Simulation summary

According to r2SCAN+U, WGd2O6 (space group #19) has a compression modulus of 142 GPa.
According to r²SCAN, GaNi15Cr4 (space group #123) has a compression modulus of 196 GPa.
At the r²SCAN level, CuGaTeS (space group I212121) shows a compression modulus of 66 GPa.
At the r²SCAN level, GaMg2AgS4 (space group #121) shows a compression modulus of 63 GPa.
At the r2SCAN+rVV10 level, MoW11O36 (space group #1) shows a compression modulus of 51 GPa.
At the r²SCAN level, K2ZnGeO4 (space group Pca21) shows a compression modulus of 62 GPa.
At the r2SCAN+rVV10 level, YSbSe3 (space group #62) shows a compression modulus of 41 GPa.
At the r²SCAN level, Gd2OSeF2 (space group #176) shows a compression modulus of 93 GPa.
According to r²SCAN, Ga7Cu5Dy (space group #44) has a compression modulus of 110 GPa.
At the r²SCAN level, Ti5Hg3 (space group Cmmm) shows a compression modulus of 111 GPa.
At the r²SCAN level, ZrGa2O5 (space group #63) shows a compression modulus of 161 GPa.
According to r²SCAN, ZnIrTi6 (space group #200) has a compression modulus of 144 GPa.
At the r²SCAN level, OsGe32Si31 (space group #215) shows a compression modulus of 85 GPa.
At the r²SCAN level, FeCoBi2O6 (space group #146) shows a compression modulus of 125 GPa.
According to r²SCAN, Ir3Si (space group Cmcm) has a compression modulus of 305 GPa.
According to r2SCAN+rVV10, AlMo4V5 (space group #12) has a compression modulus of 215 GPa.
According to r²SCAN, ThRuAsN (space group P4/nmm) has a compression modulus of 115 GPa.
According to r2SCAN+rVV10, Ga4GeSb2Se (space group #121) has a compression modulus of 58 GPa.
According to r²SCAN, In2Ca3As4 (space group #58) has a compression modulus of 49 GPa.
At the r²SCAN level, Sn3Pd5Ba (space group #63) shows a compression modulus of 96 GPa.
According to r2SCAN+rVV10, PF5 (space group #194) has a compression modulus of 15 GPa.
At the r²SCAN level, W11Mo5 (space group Pm) shows a compression modulus of 305 GPa.
At the r²SCAN level, MgAg5 (space group P-62m) shows a compression modulus of 93 GPa.
According to r²SCAN, BaMg2(AsO4)2 (space group R-3) has a compression modulus of 65 GPa.